First-principles data

Within RPBE on rescaled PBEsol geometries, the Ti-ended (111) surface of TiN [Fm-3m] (unreconstructed) (remark: not checked against measurements) is found to have a work function of 4.51 eV.
Within LAK ΔSCF on r2SCAN geometries, an O atom (bonded to 1 Si at 1.68 Å and 2 Hf at 2.15 to 2.31 Å; bonded to the added Si; 2.1 Å into the monoclinic HfO2(010) from the electrode's outer plane) at Si on Ti's site (0.5 Å outside the electrode's outer plane) in a stack of monoclinic HfO2(010) between TiN(001) electrodes (remark: atoms' shifts narrowly missed their lab check; one small model of the interface; the stack has a lower, rebuilt form) is found to have a core-level O 1s binding-energy shift (relative to the same atom without the defect) of 1.11 eV.
Within transition-state theory with Eckart tunneling on PBE0-D3(BJ)//ωB97X-D3(BJ), the gas-phase protolysis Ti(N(CH3)2)4 + (CH3)2NNH2 → Ti(CH3N(CH3)NH)(N(CH3)2)3 + HN(CH3)2 (remark: the same calculation in ωB97M-V missed its lab check on rates) is found to have a log10 of the rate constant in cm³ molecule⁻¹ s⁻¹ (100 °C, high-pressure limit) of -21.8, a log10 of the rate constant in cm³ molecule⁻¹ s⁻¹ (200 °C, high-pressure limit) of -20.8, a log10 of the rate constant in cm³ molecule⁻¹ s⁻¹ (300 °C, high-pressure limit) of -20.1 and a log10 of the rate constant in cm³ molecule⁻¹ s⁻¹ (400 °C, high-pressure limit) of -19.5.
The reaction Hf(NH2)3* + F* → Hf vacancy + HfF(NH2)3(g) at a top Hf atom (originally bonded to 6 F; already out on the surface, 6.3 Å from its lattice site) on fluorinated m-HfO2(-111) with 18.3 F/nm² (1.31 nm² cell of a rebuilt version of the surface) was studied in r2SCAN+rVV10 (remark: not checked against measurements; the surface has many rebuilt forms, and lower ones may exist; the surface is metastable, as it has a lower form), where its desorption energy of the etch product equals 3.94 eV.
Within r2SCAN+rVV10//rev-vdW-DF2, solid Zr(CH2tBu)(C5H5)2(Me) (CH2tBu has SMILES CC(C)(C)[CH2-]) (8-formula-unit primitive cell of the Pbca molecular solid) (remark: the same calculation in rev-vdW-DF2 missed its lab check on differences between like compounds) is found to have a static sublimation energy (no vibrations) of 120.7 kJ/mol and a sublimation enthalpy at 298 K (estimated as the static energy minus 2RT) of 115.7 kJ/mol.
One H2 molecule in non-crystalline Hf2Si2O5N2 (deepest energy well in a single cell, centered 2.18 Å from the closest atom of the undisturbed matrix, with a closest contact of 2.20 Å between H and Hf) was studied in PBE0-D3(BJ) on r2SCAN+rVV10 geometries (remark: not checked against measurements; a learned potential made the glass), where its solution energy (from the free gas, negative if bound) equals -0.15 eV.
Within r2SCAN+rVV10, (0001)-oriented wurtzite Al0.86B0.14N between short-circuited vanadium-terminated VN(111) electrodes (8 cation planes thick, ordered alloy with zigzag chains of the rarer cation, rock-salt VN strained to fit the film, single domain, at the interface that the polarization points toward) (remark: not checked against measurements; an interface reacted; the film reconstructed here) is found to have an areal density of contacts from the film's B to the electrode's V of 1.8 per nm², a shortest length of contacts from the film's B to the electrode's V of 2.83 Å and a mean length of contacts from the film's B to the electrode's V of 2.83 Å.
Within ωB97M-V//ωB97X-D3(BJ), the post-reactive complex for HfHF3 + SiH4 → HfH2F2 + SiH3F (ligand exchange, gas phase) (spin singlet) (remark: not checked against measurements) is found to have an enthalpy at 298 K relative to the separated reactants of 65.0 kJ/mol.
anatase TiO2 co-doped with 1 Be and 2 Sb on Ti sites per 16 formula units (relaxed to zero stress, lowest-energy configuration sampled, SG P1, axes as in ideal anatase, a ≤ b) was studied in LDA (remark: the same calculation in r2SCAN+rVV10 missed its lab check; the cell is polar, so this may be a frozen ferroelectric's response), where its soft-mode frequency along a equals 255 cm-1, its soft-mode frequency along b equals 263 cm-1, its soft-mode frequency along c equals 331 cm-1, its soft-mode share of the ionic permittivity along a equals 0.25, its soft-mode share of the ionic permittivity along b equals 0.29 and its soft-mode share of the ionic permittivity along c equals 0.18.
a Sb_2O≡Ga• centre near the interface of Al2O3 on Ga-terminated GaSb(001) (0.2 Å into the GaSb from interface 1, the upper cation-terminated (001) face of GaSb against Al2O3, total charge +1, reaction: Ga-H + H on an anion → bare Ga + H2) was studied in HISS (remark: one path at one site in one model; not checked against measurements), where its energy of the transition state relative to the neutral dangling bond alone, H2 in the gas and a hole at the valence edge of GaSb equals 0.00 eV and its energy of the final state relative to the neutral dangling bond alone, H2 in the gas and a hole at the valence edge of GaSb equals -0.33 eV.
Within r2SCAN-D4/SMD//B3LYP-D4, neutral Si–N hydrolysis of SiF3-N(SiH3)2 (Si3N4 cluster model) in water (no added explicit water, 1 mol L⁻¹ etchant, associative reaction path) (remark: this method missed its lab check) is found to have a Gibbs energy of the product complex relative to the separated reactants (25 °C) of -19.3 kJ/mol.
Within r2SCAN, a Zn atom (bonded to 3 O and 1 H; to 4 O without the defect; 1.57 Å from the defect) at an O vacancy holding one H (charge -1; as H on metal; the missing O was bonded to 1 In and 2 Zn; nearest metals Zn at 1.6 Å, Zn at 1.8 Å, In at 1.8 Å, Zn at 2.8 Å and In at 2.9 Å) in non-crystalline In–Ga–Zn oxide with [In]:[Ga]:[Zn] = 1:1:4 (remark: not checked against measurements; a learned potential made the glass; metals trap two of the electrons, and in HSE06 such forms are almost never as stable as charge +1; without the cell's charged background, about 0.2 eV higher per unit of positive charge; with the core hole its sign may differ) is found to have an initial-state Zn 1s binding-energy shift (relative to its element's mean in the defect-free film) of 1.01 eV and an initial-state Zn 1s binding-energy shift (relative to the same atom without the defect) of 1.12 eV.
Al on Zr's site next to N on O's site in monoclinic ZrO2 [P21/c] (in its lowest form at each charge) was studied in DD-r2SCAN (remark: not checked against measurements), where its relaxation volume (charge +3, Fermi level at the valence band top) equals -1.0 Å³ and its relaxation volume (charge +3, Fermi level at the conduction band bottom) equals 0.0 Å³.
Within r2SCAN molecular dynamics, the recoil ejection of Sr from the surface of bare tetragonal SrTiO3(001), SrO-ended (kick along the outward normal to the Sr atom, which has 8 Sr-O bonds to the surface and lies 0.19 Å below the highest atom, 1.21 nm² cell at 0 K, one trajectory after a recoil of 11.77 eV) is found to have a gain in potential energy (at 10.14 fs) of 0.65 eV, a gain in potential energy (at 21.35 fs) of 1.86 eV, a gain in potential energy (at 33.5 fs) of 3.34 eV, a gain in potential energy (at 44.71 fs) of 5.03 eV, a gain in potential energy (at 60.47 fs) of 7.39 eV and a gain in potential energy (at 78.47 fs) of 8.62 eV.
An In atom (bonded to 5 O at 2.05 to 2.19 Å) (the lower in coupling of 2 such) in non-crystalline In–Ga–Zn oxide with [In]:[Ga]:[Zn] = 4:1:1 (undefected host, quenched structure no. 5) was studied in r2SCAN (remark: such values missed their lab check, which had only other elements; a learned potential made the glass; the sign means little, as η is near 1), where its quadrupole coupling C_Q of ¹¹⁵In equals -172 MHz and its field-gradient asymmetry η equals 0.96.
missing O atom with H added, near the boundary of amorphous HfO2 on amorphous Al2O3 (d_int = 0.9 Å (in a-Al2O3, from interface #1)) was studied in HSE06 (remark: one site in one model; includes a wider rearrangement of the stack; this method missed its lab check), where its transition level above valence band of amorphous HfO2 (+1/-1) equals 4.49 eV.